{"formula": "Ag2HgSiSe3Te", "sg": "Cm", "case": "(010) surface, 4.2 Å film", "xc": "PET-OMAD-S (machine-learned potential)", "surface energy γ [J/m²]": 0.29}
{"formula": "yttrium indium zinc sulfide (YInZnS3)", "sg": "Cmcm", "case": "Zn_In (q = 0) defect, 36-atom cell", "xc": "PBEsol+U", "net spin magnetic moment per cell [μB]": 0.997, "maximum local spin moment [μB]": 0.311}
{"formula": "Sc6SiSe5", "sg": "C2/m", "xc": "DFT-HSE06", "computed Eg [eV]": 0.00}
{"formula": "Sc4SnC2Se", "sg": "P-6m2", "case": "V_Sc (q = 0) defect (site 1 of 2), 32-atom cell", "xc": "DFT-HSE06", "density of electronic states g(E) within roughly 0.4 eV on either side of the Fermi level [states/eV per atom]": 0.283}
{"formula": "ScInGaAl2N5", "sg": "C2221", "xc": "revM06", "remark": "doubtful: it includes the strain energy of another functional's geometry", "energy relative to the composition-weighted average of In2GaAl2N5 and Sc2GaAl2N5 in their I-4m2 forms [meV atom⁻¹]": -9.195}
{"formula": "TcF2Cl2", "sg": "Cmmm", "case": "V_Tc (q = 0) defect, 30-atom cell, from the pure elements", "xc": "r2SCAN+rVV10", "energy of formation [eV]": 6.40}
{"formula": "magnesium chromium sulfide (Mg6CrS8)", "sg": "Fm-3m", "case": "V_S (q = 0) defect (6-fold site), 30-atom cell", "xc": "DFT-r2SCAN", "average nearest-neighbor outward relaxation at the defect site [Å]": 0.168, "max. displacement of host atoms [Å]": 0.177}
{"formula": "intermetallic WMoRu4Ir2", "sg": "Amm2", "case": "V_Ir (q = 0) defect, 32-atom cell", "xc": "r2SCAN+rVV10+SOC", "density of electronic states g(E) within roughly 0.4 eV on either side of the Fermi level [states/eV per atom]": 0.743}